tetragonal Al2SbAs (space group P-4m2), fluorine incorporated on the antimony sublattice, alloy with an ordered atomic arrangement
functional: hybrid DFT (HSE06)
remark: a charge may not be stable; spin-orbit coupling matters here, and is left out
transition level above valence band (+2/0): 0.23 eV
transition level below conduction band (+2/0): 1.11 eV

SiH4 adsorbed on the F-precovered (16.9 nm⁻²), Si-terminated (112) surface of tetragonal MoSi2, supercell area of 1.24 nm²
functional: rev-vdW-DF2
remark: the surface itself rearranges; the layer has a lower arrangement that the search missed; may include a further rebuilding of the surface
Si-H bond length within the adsorbate: 1.49 Å

aluminum nitride, aluminum-on-nitrogen antisite, total magnetization (μB): 1 for q = -1, 0 for q = -2
functional: HISS
mass-weighted displacement ΔQ between the charge states (-1/-2): 1.47 amu^½ Å
largest displacement of an atom between the charge states (-1/-2): 0.14 Å

cubic yttrium oxide, germanium incorporated on the yttrium sublattice, on Y bonded to 6 O at 2.28 Å on average, magnetization 1 μB per cell at charge -2 and 0 μB per cell at charge -3
functional: hybrid DFT (HSE06)
remark: such barriers missed their lab check, and real ones can be far lower
classical capture barrier from the configuration-coordinate curves (electron capture at charge -2): 0.08 eV
Marcus capture barrier (electron capture at charge -2): 0.08 eV

HI* on I-precovered Al-terminated γ-TiAl(110) (7.3 I per nm²), supercell area of 1.37 nm²
functional: rev-vdW-DF2
remark: the surface itself rearranges; the layer rearranges into a lower form than its reference; the layer has a lower arrangement that the search missed; the search may have missed a lower arrangement of the layer; may include a further rebuilding of the surface
I-H bond length within the adsorbate: 1.65 Å

silicon, iron at an interstitial site, net charge: +1, number of unpaired electrons: 3
functional: HSE06 (partly with r2SCAN force constants) + T-matrix
remark: not checked against measurements; leaves out scattering by the defect's spin or reorientation; rough, as its electronic state depends on the k-points
lowest resonant phonon-scattering frequency (sharp or broad, from the scattering phase shifts): 2.6 THz

monoclinic zirconia, palladium incorporated on the zirconium sublattice, charge -3, spin 1/2, about C1 symmetry, nucleus: Pd with 4 O at 2.09 to 2.26 Å, part of the defect and with the most spin
functional: PBEsol on HSE06 geometries
net spin on the atom (in its Voronoi cell): 0.659 electrons

hydroxylated (101) face of α-cristobalite SiO2 with 4.9 OH nm⁻² present as single silanols, band of the O-C stretch of CH3 bonded to O (the higher in wavenumber of 2 such; 2 modes per cell) at the reacting site after the step Hf-O-H* + Ti(OMe)4 → Hf-O-Ti(OMe)3* + MeOH (earlier: HfCl4 binds at O-H and loses Cl as HCl, then H2O replaces the grafted group's Cl with OH, releasing HCl (three times)), 1.6 nm² surface cell
functional: r2SCAN+rVV10
remark: the product may have lower forms
mean length of the stretching bonds: 1.404 Å
Cartesian force constant between the bond's two atoms (along the bond): 21.4 eV/Å²
share of the named motion in the band: 64 %

TaCl5 adsorbed on hydroxylated β-Ga2O3(010), with 5.8 terminal OH and 5.8 bridging OH per nm², coverage 0.73 per nm², intact
functional: r2SCAN+rVV10
remark: a bond of the surface opens
shortest bond from adsorbate Ta to surface O: 1.87 Å
shortest hydrogen bond (O-H···Cl, from the surface's H to the acceptor): 2.15 Å
largest change in Ta-Cl bond length on adsorption: 0.184 Å

Hf (space group P63/mmc), Mn migration by the interstitial mechanism
functional: optB86b-vdW on r2SCAN geometries
remark: not checked against measurements
solution energy at the highest saddle (against bulk Mn): 1.94 eV

hydroxylated α-Al2O3(0001), with 15.3 bridging OH per nm², reaction O-H* + SiH3Cl → O-SiH3* + HCl (first ligand exchange), cell area 1.37 nm²
functional: r2SCAN+rVV10
length of the new Si-O bond in the product: 1.62 Å

vanadium interstitial in amorphous Ti42Si8N50, largest-void insertion with ionic relaxation, mean of the per-site values
functional: PBEsol on r2SCAN geometries
remark: not checked against measurements; a learned potential made the glass
solution energy (against bulk V): -0.85 eV

Hf(NMe2)4 adsorbed on fluorinated bixbyite In2O3(111), with 10.1 F per nm², 0.56 intact molecules per nm²
functional: rev-vdW-DF2//r2SCAN+rVV10
remark: not checked against measurements; the gap nearly closes, so it's sensitive to the cell and method; one of several forms of this termination; a bond of the surface opens
adsorption energy (negative if bound): -2.77 eV

CO2 adsorbed on Ir(211) precovered with 5.5 O per nm², 1.09 nm² cell
functional: r2SCAN+rVV10//rev-vdW-DF2
remark: the same calculation in rev-vdW-DF2 missed its lab check on clean surfaces; it binds differently on the clean surface
change in adsorption energy from the clean surface (positive if weaker): 0.43 eV

HZO (space group Pc), complex formed by lanthanum incorporated on the zirconium sublattice and an oxygen monovacancy, O site, 1 Hf + 2 Zr neighbours at a mean 2.11 Å, net moment 0 μB at charge +1 and 1 μB at charge 0
functional: HISS
remark: this method missed its lab check
transition level above valence band (+1/0): 4.56 eV
transition level below conduction band (+1/0): 1.93 eV

amorphous gallium zinc oxide with an atomic Ga:Zn ratio of 5:1, Zn atom (bonded to 4 O; 3.51 Å from the defect) at interstitial H (charge -1; as H on metal; nearest metals Ga at 1.6 Å, Ga at 2.3 Å, Ga at 2.6 Å, Ga at 3.0 Å and Ga at 3.2 Å)
functional: HSE06 on r2SCAN geometries
remark: such values missed their lab check; a learned potential made the glass; usually not the lowest form at this charge
quadrupole coupling C_Q of ⁶⁷Zn: -5.4 MHz

gallium arsenide, zirconium incorporated on the gallium sublattice, charge 0, spin 1/2, about D2 symmetry, nucleus: Ga with 4 As at 2.45 Å, 8.03 Å from the atom with the most spin, mean of 4 alike
functional: r2SCAN on HSE06 geometries
remark: another electronic state than HSE06's; the isotropic part lacks core polarization; in a test radical the isotropic part was over 25% off the all-electron value
isotropic ⁶⁹Ga hyperfine coupling a: -0.64 MHz
axial ⁶⁹Ga hyperfine coupling b (A∥ = a + 2b): -0.09 MHz

scission of the Si-N bond of SiF3-N(SiH3)2 (a Si3N4 model cluster) by HF2⁻ in aqueous solution, 1 M etchant, no further explicit water, associative path
functional: ωB97M-V/SMD//B3LYP-D4
remark: this method missed its lab check; with so few waters the separated reactants lie too high, so the etchant seems too reactive
electronic energy of the reactant complex relative to the separated reactants: -7.5 kJ/mol
electronic energy of the first intermediate relative to the separated reactants (adduct): -88.0 kJ/mol
electronic energy of the second transition state relative to the separated reactants (Si-F forms and H transfer): -34.2 kJ/mol
electronic energy of the second intermediate relative to the separated reactants (adduct): -149.2 kJ/mol
electronic energy of the third transition state relative to the separated reactants (Si-N breaks): -123.7 kJ/mol
electronic energy of the product complex relative to the separated reactants: -131.5 kJ/mol

W diffusion along the Σ5 (210)[001] symmetric tilt grain boundary in bcc Mo
functional: DFT (r2SCAN)
remark: this method missed its lab check; may depend on the cell's width
energy of the pair of substitutional W and a vacancy on Mo sites above the most stable state of W there: 0.66 eV

amorphous InGaZnO4 with an amorphous SiO2 overlayer (model #2), Ga atom (bonded to 3 O at 1.82 to 1.89 Å and 1 N at 1.91 Å; bonded to the added N; 4.1 Å into the amorphous InGaZnO4 from the interface) at an O vacancy with added N (charge -1; 2.2 Å into the amorphous InGaZnO4 from the interface) in a stack
functional: HSE06 ΔSCF
remark: atoms' shifts narrowly missed their lab check; one small model of the interface; includes a wider rearrangement of the stack
core-level Ga 2p binding-energy shift (relative to the mean line inside the amorphous InGaZnO4 without the defect): -0.55 eV

amorphous gallium zinc oxide with an atomic Ga:Zn ratio of 1:1, Zn atom (bonded to 4 O; 3.53 Å from the defect) at interstitial H (charge -1; as a hydroxyl; nearest metals Zn at 2.4 Å, Zn at 2.5 Å, Ga at 2.6 Å, Ga at 2.7 Å and Zn at 2.7 Å)
functional: HSE06 on r2SCAN geometries
remark: such values missed their lab check; a learned potential made the glass; metals trap two of the electrons; includes a lasting rearrangement of the glass
quadrupole coupling C_Q of ⁶⁷Zn: 12.8 MHz

gaseous AlEt3, name: triethylaluminium
functional: binary-encounter-Bethe (BEB) theory on Hartree-Fock orbitals with an ωB97M-V threshold
remark: this method missed its lab check
peak total electron-impact ionization cross section: 20.5 Å²

Ruddlesden-Popper Ca4Zr3O10, (001) film at +2% biaxial strain, space group Pc, the ideal Ruddlesden-Popper cell's axes a ≤ b
functional: DFT-LDA
remark: the same calculation in PBEsol on the r2SCAN+rVV10 structure missed its lab check; the Ruddlesden-Popper cell can't hold tilts that may lower it
optical permittivity along a: 4.46
optical permittivity along b: 4.46
optical permittivity along c: 4.34

alpha-quartz germanium dioxide (space group P3121), palladium incorporated on the germanium sublattice
functional: r2SCAN with HSE06 band edges
remark: not converged with the cell's size; less sure for a partly filled d or f shell; an unsure finite-size correction; the host's gap may be too narrow
transition level above valence band (+3/+1): 1.12 eV
transition level below conduction band (+3/+1): 4.37 eV